[LAK on r2SCAN geometries] indium zinc oxide (amorphous, 1 In per 1 Zn), O atom (bonded to 2 In and 2 Zn at 2.02 to 2.34 Å), defect-free, melt-quenched sample 3 (remark: such values missed their lab check; a learned potential made the glass): oxygen-17 quadrupolar coupling C_Q = -2.53 MHz
[rev-vdW-DF2] phenol adsorbed on bare CoSi2(111), ending in a Si-Co-Si trilayer, adsorbed without dissociation, 0.91/nm²: length of the shortest adsorbate-to-surface C-Si bond = 1.97 Å
[DFT-r2SCAN] indium gallium oxide (amorphous, 1 In per 5 Ga), O atom (bonded to 2 In and 1 Ga; 3.49 Å from the defect) at interstitial H (charge -1; as H on metal; nearest metals Ga at 1.5 Å, Ga at 2.8 Å, Ga at 3.1 Å, Ga at 3.3 Å and In at 3.4 Å) (remark: not checked against measurements; a learned potential made the glass; usually not the lowest form at this charge; without the cell's charged background, about 0.2 eV higher per unit of positive charge; with the core hole its sign may differ): initial-state ΔBE(O 1s) vs. the O mean in the defect-free film = -0.49 eV, initial-state O 1s core-level shift (CLS) from the same atom's binding energy in the pristine structure = -0.05 eV
[DD-PBE0 on r2SCAN+rVV10 geometries] rutile-phase TiO2 containing 2 La in place of Ti and 1 vacant O site per 8 formula units, lowest-energy arrangement considered, -2% biaxial epitaxial strain, (110) film, SG P1 (remark: not checked against measurements; the rutile cell is probably only metastable; the rutile cell is partly reconstructed; for one orientation of the dopants): calculated bandgap energy = 4.53 eV
[r2SCAN+rVV10] free-standing (001) slab of tetragonal (P42/nmc) Hf0.5Zr0.5O2 with 4 cation layers, indices based on a 3.6 × 3.6 × 5.2 Å unit cell, layered Hf/Zr ordering, 2 adsorbed H2O per face, 26 Å² surface cell (remark: this method missed its lab check; it may have no barrier to the lower form; only metastable): surface energy γ (mean of both faces, relative to the crystal and free H2O at 0 K) = -0.01 J/m2, adsorption energy per H2O relative to the bare film (negative if favorable) = -1.350 eV
[LAK] NiAs-type IrSn (remark: not checked against measurements): Fermi surface area (both spin channels included) = 27.4 Å⁻², average carrier speed at the Fermi level = 9.66 ×10⁵ m/s, density of states at the Fermi level = 0.360 states/(eV atom)
[DFT-r2SCAN] C (Fd-3m), Fe on C's site, net spin 0 μB at charge 0 and 1 μB at charge -1 (remark: such energies were too low in their lab check): E_em^vert (e⁻ capture, initial q = 0) = 0.54 eV, vertical excitation energy from the defect level to the CBM, initial charge state -1 = 0.97 eV, vertical photoluminescence energy for hole capture at charge -1 = 3.39 eV, vertical absorption energy for exciting a valence band electron to the defect at charge 0 = 3.82 eV
[ωB97M-V//ωB97X-D3(BJ)] the gas-phase dissociation InCl2(NC4H8)⁻ → InCl2 + NC4H8⁻, ligand: pyrrolidino (remark: not checked against measurements): E_diss at 0 K = 3.65 eV
[r2SCAN on r2SCAN+rVV10 geometries] glassy Y2Si2O7, reaction Y-O + H2O → Y-OH + H-O of one molecule with one Y-O bond, at one 2.26 Å bond picked for a low product, with the attacked Y bonded to 8 O, and the leaving O to 1 Si and 2 Y at angles of 98° and 141° to the bond (remark: not checked against measurements; a learned potential made the glass; other bonds change too; the search is unsure in glasses with a metal): pre-reactive complex energy relative to the separated reactants (free molecule and empty glass) = -1.48 eV
[PBEsol on HSE06 geometries] wurtzite zinc monoxide, complex of a Si-on-Zn substitution and a Zn vacancy defect, charge +1, spin 1/2, about C1 symmetry, nucleus: O with 3 Zn at 2.00 to 2.01 Å, with the most spin: ¹⁷O isotropic hyperfine coupling constant = -17.6 MHz, anisotropic part b of the ¹⁷O hyperfine interaction (A∥ = a_iso + 2b) = -60.1 MHz, ¹⁷O quadrupole coupling constant = -3.40 MHz, net unpaired spin inside the atomic Voronoi polyhedron = 0.421 electrons
[PBE0-D3(BJ)/SMD//B3LYP-D4] cleavage of the Si–H bond in SiH(SiH3)2-H (Si cluster model) by aqueous OH⁻, associative attack at 1 molar etchant, with 4 more water molecules included explicitly (remark: this method missed its lab check; the change with temperature is unreliable): log10 of the pseudo-first-order Eyring rate constant per bond in s⁻¹ at 80 °C and 1 mol/L etchant = 1.6
[rev-vdW-DF2//r2SCAN+rVV10] Si(100)(2×1)-H, one H atop each dimer atom, etch step (*Ge)(*Si)(*SiH)SiF + HF(g) + H2O(g) → (*Si)(*SiH)SiF2 + *GeH + H2O(g) (HF breaking the Si-Ge back bond, with H2O as the proton's relay; Ge in place of one of the site's Si neighbours), 1.18 nm² slab cell (remark: r2SCAN+rVV10 missed its lab check on barriers; a higher saddle may lie on the way; the saddle covers only a later part of the step): intrinsic barrier from the adsorbed state = 1.06 eV, E_TS relative to the separated reactants = 0.27 eV
[HSE06-D3(BJ)//r2SCAN+rVV10] β-Si3N4(0001) with 6.0 OH/nm² and 6.0 NH/nm², reaction Ru(tmm)(CO)3 → Ru(tmm)(CO)2* + CO (Ru(tmm)(CO)3 = tricarbonyl(trimethylenemethane)ruthenium) at a full inhibitor layer of bis(dimethylamino)dimethylsilane (bound by SiMe2(NMe2)2 + H* → SiC4H12N* + C2H7N; 2.0 per nm²), less one molecule per cell,, in-plane cell area 1.50 nm² (remark: not checked against measurements; the reference layer relaxed to a lower form; the slab has a lower form): apparent activation energy relative to the separated reactants = 0.97 eV, transition-state energy relative to the adsorbed state = 1.77 eV, shift of the transition-state energy by the inhibitor, inhibited less uninhibited surface, each at its best site = -0.17 eV, reaction energy from the separated reactants to the adsorbed products = 0.64 eV, reaction energy from the separated reactants to the separated products = 0.65 eV
[r2SCAN+rVV10//rev-vdW-DF2] CoP2 (cobalt diphosphide) (P21/c) (remark: not checked against measurements): Δ_fH at T = 298 K, harmonic, referenced to Co(s) + black P = -0.546 eV/atom
[r2SCAN on r2SCAN+rVV10 geometries] clean C54 TiSi2(001) surface, surface Si atom (bonded to 4 Ti and 3 Si, and to Si of the adsorbate; level with the adsorbate-free surface's top heavy atom) beside reacted SiH2(NHtBu)2 (split into C8H21N2Si (on Si and Ti) and H (on Si)), adsorbate coverage of 0.64 per nm² (remark: the thin slab distorts; the surface is metastable, as it has a lower form; other products may be lower): Si Bader charge (ground state) = -0.38 e, QTAIM charge of Si in the presence of the core hole, including the hole's charge = -1.40 e
[r2SCAN+rVV10] MgF2(110) surface, ligand transfer F* + Hhfac → hfac* + HF, which hands hfac to a top Mg atom (originally bonded to 5 F), 1.58 nm² slab cell (remark: this method missed its lab check on barriers; a lower path may exist; the product has a lower form; the products lie above the transition state; the saddle covers only part of the step): max_(i<j) (E_j − E_i) along the reaction path, including desorption = 1.73 eV
[scalar-relativistic LDA] pair of neutral Nb and Rh atoms in vacuum, lowest-energy state found, with respect to the isolated atoms (remark: not checked against measurements): potential energy of interaction with the atoms 0.7 Å apart = 890.8 eV, potential energy of interaction with the atoms 0.8 Å apart = 522.4 eV, potential energy of interaction with the atoms 0.9 Å apart = 303.8 eV, potential energy of interaction with the atoms 1 Å apart = 178.3 eV, potential energy of interaction with the atoms 1.1 Å apart = 105.3 eV, potential energy of interaction with the atoms 1.2 Å apart = 61.17 eV
[r2SCAN+rVV10+SOC] Ga_Mo defect in a free-standing 2H-MoS2 monolayer (remark: such values missed their lab check): trap level E_t − E_v (1+/0) = -0.09 eV, trap depth E_c − E_t (1+/0) = 1.82 eV, vacuum-aligned ε(+1/0) = -6.21 eV, trap level E_t − E_v (0/1-) = 1.06 eV, trap depth E_c − E_t (0/1-) = 0.67 eV, vacuum-aligned ε(0/-1) = -5.06 eV
[r2SCAN+rVV10//rev-vdW-DF2] reaction CHNC(CH3)NC* + O* → CNC(CH3)NC* + OH* on the Ru(10-15) surface (remark: not checked against measurements): energy change of the surface reaction, each species adsorbed on its own = -0.07 eV
[HSE06//r2SCAN+rVV10] rearranged form of amorphous Al2O3 with OH, after adsorbing 3.6 HCl per nm², reaction HCl(g) → HCl(surface, split or whole), 1.11 nm² cell (remark: not checked against measurements; a rebuilt layer, which a real surface needn't reach; one patch of a glass that a learned potential made): mean reaction energy between zero coverage and this coverage = -0.99 eV, average reaction energy from 1.8 per nm² to this coverage = -0.81 eV
[ωB97M-V//PBE0-D3(BJ)] gas-phase reaction GeMe2(OH)2 → GeMe2(OH) + OH (remark: not checked against measurements): reaction enthalpy for bond cleavage at 298 K = 447.5 kJ mol⁻¹, ΔG (298 K, 1 bar) = 399 kJ mol⁻¹, ΔG (500 K, 1 bar) = 365 kJ mol⁻¹, ΔG (700 K, 1 bar) = 332 kJ mol⁻¹
[BEEF-vdW on rescaled rev-vdW-DF2 geometries] substitutional I on one Si site 3.2 Å below the Si-terminated Mo3Si(110) surface (remark: the same calculation in rev-vdW-DF2 missed its lab check on pure metals): I-for-Si substitutional energy with μ(I) = E(HI, gas) − ½E(H2, gas) and μ(Si) = E(solid Si) per atom = 4.94 eV
[r2SCAN ΔSCF on r2SCAN+rVV10 geometries] clean Mo(110) surface, surface Mo atom (bonded to 10 Mo, and to 2 N and Mo of the adsorbate; 0.2 Å above the adsorbate-free surface's top heavy atom) beside reacted Mo(NtBu)2(NMe2)2 (split into C10H24MoN3 (on Mo) and C2H6N (on Mo)), adsorbate coverage of 0.65 per nm² (remark: its lab check passed, but had no case like this; other products may be lower): Mo 3d5/2 core-level binding energy (CLBE, Fermi-level reference, aligned to one measured peak) = 227.92 eV, Mo 3d5/2 core-level shift with respect to the substrate line = 0.02 eV, ΔBE_initial(Mo 3d5/2) vs. substrate peak = 0.13 eV, final-state contribution to the Mo 3d5/2 core-level shift relative to the substrate peak = -0.11 eV
[binary-encounter-Bethe (BEB) theory on Hartree-Fock orbitals with an ωB97M-V threshold] gaseous Zr(O)H2, name: dihydridooxozirconium (remark: not checked against measurements; Hartree-Fock's electronic state may differ from DFT's): σ_ion (total, electron impact, 12 eV) = 0.324 Å², σ_ion (total, electron impact, 15 eV) = 1.47 Å², σ_ion (total, electron impact, 20 eV) = 3.25 Å², σ_ion (total, electron impact, 30 eV) = 5.26 Å², σ_ion (total, electron impact, 50 eV) = 6.67 Å², σ_ion (total, electron impact, 70 eV) = 6.96 Å²